Computed values

DD-PBE0 on HSE06 geometries predicts that H at an interstitial site adjacent to a Mg dopant on a Hf site (Hᵢ–Mg_Hf) in Hf1 O2 in No. 29 (charge 0, spin 1/2, about C1 symmetry, nucleus: O with 3 Hf at 2.02 to 2.21 Å, 2.6 Å from the atom with the most spin) (remark: this charge is never the stable one; the electron may be partly the host's own) has an isotropic part of the ¹⁷O hyperfine tensor of -12.1 MHz, an anisotropic part b of the ¹⁷O hyperfine interaction (A∥ = a_iso + 2b) of -12.3 MHz, an oxygen-17 quadrupole coupling constant (QCC) of 1.90 MHz and a Voronoi spin population of the atom of 0.070 electrons.
r²SCAN+rVV10//rev-vdW-DF2 gives the dissociation of adsorbed SiHF₃ into adsorbed SiF₃ and H on the Co/Si-terminated CoSi₂(110) surface (remark: not checked against measurements) a surface reaction energy ΔE, each adsorbate in its own cell of -0.98 eV.